First-principles data

SiO<sub>2</sub>(101) (α-cristobalite, 4.9 F/nm²), etch step (*O)2SiF2 + HF(g) → (*O)SiF3 + *OH (HF breaking the Si-O back bond; once the site has reacted with 1 HF), 1.63 nm² supercell | r2SCAN+rVV10 | change in the slab's outward dipole per simulation cell from the unreacted surface to the products before desorption: 0.04 e Å
H/Si(110) at a coverage of one H on every top-layer Si atom, etch step (*Si)(*SiH)2SiH + NH3(g) → (*SiH)2SiH(NH2) + *SiH (NH3 breaking the Si-Si back bond), 1.25 nm² supercell | r2SCAN+rVV10 | change in the slab's outward dipole per simulation cell from the unreacted surface to the products before desorption: 0.09 e Å
bare Ge(100), with buckled dimers (p(2×2)), etch step PF3(g) → F (on 1 Ge) + PF2 (on 1 Ge) (PF3 breaking its P-F bond), 1.28 nm² cell | r2SCAN+rVV10 | outward dipole moment of the cell at the TS relative to the unreacted surface: -0.09 e Å | Hirshfeld charge on the reacting Ge atom at the transition state: -0.04 e | Hirshfeld charge on the reacting P atom at the transition state: 0.39 e | Hirshfeld charge on the reacting F atom at the transition state: -0.17 e | change in the slab's outward dipole per simulation cell from the unreacted surface to the products before desorption: -0.27 e Å
2×1-reconstructed silicon (001) surface passivated with hydrogen, reaction SiH3CH3(g) + H* → SiH2CH3* + H2(g) (exchange with a surface group; the two bonds swap partners) at a surface Ge atom next to Si, 2.36 nm² surface cell | r2SCAN+rVV10 | outward dipole moment of the cell at the transition state relative to the unreacted surface: 0.62 e Å | Hirshfeld charge on the reacting Ge atom in the transition state: -0.08 e | Hirshfeld charge on the reacting Si atom in the transition state: 0.38 e | reaction-induced change in the cell's outward surface dipole, with any gaseous byproduct removed, relative to the surface before the step: 0.15 e Å
fluorinated monoclinic ZrO2(-111), with 18.0 F per nm², etch step HBr(g) → Br (on 1 Zr) + H (on 1 O) (HBr splitting its H-Br bond, starting over Zr and O), 1.33 nm² cell | r2SCAN+rVV10 (remark: a surface atom is also pulled from its site; the surface is metastable, as it has a lower form) | change in the slab's outward dipole per simulation cell from the unreacted surface to the products before desorption: 0.03 e Å
bare GaAs(110), etch step HBr(g) → Br (on 1 Ga) + H (on 1 As) (HBr splitting its H-Br bond, starting over Ga and As), 1.35 nm² cell | r2SCAN+rVV10 | change in the slab's outward dipole per simulation cell from the unreacted surface to the products before desorption: -0.21 e Å